DFT results

TASK predicts that an O vacancy near the interface of amorphous SiO2 on amorphous InGaZnO4 (model 2) (3.4 Å into the amorphous InGaZnO4 from interface 2, at a site bonded to 1 Ga + 1 In + 1 Zn) (remark: one site in one model; a metastable level in HSE06; the same calculation in HSE06 missed its lab check) has a thermodynamic charge-state transition energy (+1/0) measured from the valence band top of amorphous InGaZnO4 of 1.23 eV.
HSE06 hybrid DFT predicts that an O vacancy with added N near the interface of amorphous Al2O3 on amorphous InGaZnO4 (1.5 Å into the amorphous InGaZnO4 from interface 1) (remark: one site in one model; a metastable level; the glass itself may hold the carrier; this method missed its lab check) has a thermodynamic charge-state transition energy (+1/0) measured from the valence band top of amorphous InGaZnO4 of 2.37 eV.